First-principles data

crystal & symmetry & case & method & remark & result \\
\hline
Ta$_{3}$BaK$_{2}$O$_{9}$ & P$\bar{3}$m1 & neutral Ba self-interstitial (Ba$_{\mathrm{i}}$), 30-atom cell & rVV10 & - & density of states within about 0.4 eV of the Fermi energy 0.193 states/eV per atom \\
SnGe$_{2}$SiS$_{8}$ & P$\bar{4}$ & - & PBEsol & - & electron band mass 0.58 m_0 \\
trigonal Se & P3121 & Mo substituting for Se, 5.56% Mo & PBEsol+DMFT & - & largest lasting magnetic moment of any d shell in the paramagnetic regime 1.734 Bohr magnetons; largest instantaneous d-shell moment m$_{inst}$ 2.354 Bohr magnetons \\
GaIn$_{6}$Te$_{4}$Se$_{3}$ & Cm & S on the Se site (S$_{\mathrm{Se}}$) (site 3 of 3), 1 in 9 & HSE06 & - & energy of substitution 0.16 eV \\
Rh$_{2}$ScSi & I4/mmm & - & PBEsol & - & density of states within about 0.4 eV of the Fermi energy 0.319 states/eV per atom \\
ZrMoSi & Pnma & Au substituting for Mo, 25% Au & vdW-DF3-opt2 & - & density of states within about 0.4 eV of the Fermi energy 0.555 states/eV per atom \\
Al$_{3}$Ga$_{3}$NAs$_{5}$ & Pm & neutral vacancy on the As sublattice (V$_{\mathrm{As}}$) (site 4 of 5), 24-atom cell & vdW-DF3-opt1 & - & density of states within about 0.4 eV of the Fermi energy 0.116 states/eV per atom \\
Ga$_{2}$CaAs$_{2}$O$_{7}$ & R32 & - & LMBJ & doubtful & reciprocal of the direction-averaged inverse hole effective mass 3.930 m_0 \\
ordered Mg$_{0.5}$Hg$_{0.5}$S & I$\bar{4}$2d & Br on the S site (Br$_{\mathrm{S}}$), 1 in 16 & LDA & doubtful: it includes the strain energy of another functional's geometry & energy of substitution 0.43 eV \\
orthorhombic CuSrO$_{2}$ & - & Sb on the Cu site (Sb$_{\mathrm{Cu}}$), 1 in 8 & r2SCAN & doubtful & energy of substitution 0.14 eV \\
ZnCo$_{2}$Ge & P4/mmm & Ni on the Co site (Ni$_{\mathrm{Co}}$), 1 in 16 & PBEsol+DMFT & - & largest lasting magnetic moment of any d shell in the paramagnetic regime 0.227 Bohr magnetons; largest instantaneous d-shell moment m$_{inst}$ 1.353 Bohr magnetons \\
HfNb2IrO8 & Cmmm & (010) surface, 10.2 Å film & HSEsol & doubtful: the run may have ended in a false, metastable or unconverged electronic or spin state & theoretical E$_{gap}$ 0.00 eV \\
monoclinic arsenic triselenide & - & Te on the Se site (Te$_{\mathrm{Se}}$) (site 1 of 3), 1 in 24 & HSE06+D3(BJ) & - & energy of substitution 0.45 eV \\
Hf8Ti4Os3Ru & I4/mmm & - & PBEsol & - & volume 17.9 Å^3/atom \\
Sr$_{2}$NaKBr$_{6}$ & R3 & neutral vacancy on the Br sublattice (V$_{\mathrm{Br}}$) (site 2 of 2), 30-atom cell, from the pure elements & r2SCAN+rVV10 & - & formation energy E$_{f}$ 4.57 eV \\
VTi$_{2}$ZrN$_{4}$ & R$\bar{3}$m & - & PBEsol & without LO-TO splitting & highest phonon wavenumber at q = 0 (without LO–TO splitting) 591 cm-1 \\